* RuAl2 in I4/mmm: DFT (LDA) ΔH_f -0.66 eV atom⁻¹
* TiGeO4 in Cmmm: DFT-PBEsol ΔH_f -2.46 eV atom⁻¹
* A15 Nb3Ga in Pm-3n: TPSS (remark: doubtful: it includes the strain energy of another functional's geometry) ΔH_f -0.22 eV atom⁻¹
* ScB6N7 in Fmm2: DFT (LDA) (remark: doubtful: it includes the strain energy of another functional's geometry) ΔH_f -1.35 eV atom⁻¹
* TiGe in P63/mmc, initial structure: wurtzite: PET-OMAD-S (machine-learned potential) ΔH_f -0.12 eV atom⁻¹
* Cu2Ag4GaSi in R-3m: DFT-PBEsol (remark: doubtful: it includes the strain energy of another functional's geometry) ΔH_f 0.10 eV atom⁻¹
* Fe3Co3S8 in R-3m: WC (remark: doubtful: it includes the strain energy of another functional's geometry) ΔH_f -0.54 eV atom⁻¹
* TaNSe in P21/c: DFT-PBEsol ΔH_f -0.80 eV atom⁻¹
* SiC in P-6m2: PET-OMat-S (machine-learned potential) ΔH_f 1.05 eV atom⁻¹ [expt.: SiC (3C, F-43m): formation enthalpy = -66.9 kJ/mol (300 K)]
* TiWCN in Cm: PET-MAD-S 1.6 (machine-learned potential) ΔH_f -0.77 eV atom⁻¹
* Cs3GaP2 in C2/c: PBE+D3(BJ) (remark: doubtful: it includes the strain energy of another functional's geometry) ΔH_f -0.37 eV atom⁻¹
* W2Ni3B5 in Imm2: DFT-PBE ΔH_f -0.19 eV atom⁻¹
* Cs2PbCl3I3 in R3m: DFT-PBEsol ΔH_f -1.22 eV atom⁻¹
* MnBi in P63/mmc, spins ferromagnetic: DFT-PBE ΔH_f 0.19 eV atom⁻¹ [expt.: MnBi (P63/mmc): formation enthalpy = -4.7 kcal/mol (298 K)]
* Hf3W3C5 in Cm: vdW-DF2 (remark: doubtful: it includes the strain energy of another functional's geometry) ΔH_f -0.45 eV atom⁻¹
* Ru3SnC in Pm-3m: optB86b-vdW ΔH_f 0.04 eV atom⁻¹
* NbWCSi in Pmm2: DFT-PBEsol ΔH_f -0.11 eV atom⁻¹
* BiScO3 in R3c: LAK ΔH_f -2.63 eV atom⁻¹
* B2 CuZr: SCAN (remark: doubtful: it includes the strain energy of another functional's geometry) ΔH_f -0.16 eV atom⁻¹
* NiCu2AuSn2 in I4mm: DFT-PBEsol ΔH_f -0.12 eV atom⁻¹
* Ba2LaFe3O9 in P-3m1: revPBE (remark: doubtful: it includes the strain energy of another functional's geometry) ΔH_f -2.02 eV atom⁻¹
* TaSi4C5 in P3m1: SCAN (remark: doubtful: it includes the strain energy of another functional's geometry) ΔH_f -0.16 eV atom⁻¹
* B2NP in R3m: DFT-PBE ΔH_f -0.26 eV atom⁻¹
* MnRuCo2Pb2 in P-3m1: DFT (LDA) (remark: doubtful: it includes the strain energy of another functional's geometry) ΔH_f 0.52 eV atom⁻¹